PbSnLa6O4 [Cmmm]
functional: r²SCAN
mean bond length at the Pb site for 22-fold coordination: 3.899 Å